{"compound": "In3SeS3", "space_group": "#217", "system": "(100) surface plane, top layer S, then In3SeS2", "method": "r²SCAN", "surface energy [J/m²]": 0.25}